Computed values

tetragonal lanthanum nickel aluminum oxide La2NiAlO6 (#123) was studied in DFT (PBE) (remark: doubtful: it includes the strain energy of another functional's geometry), where its ΔEf equals -2.8 eV atom⁻¹.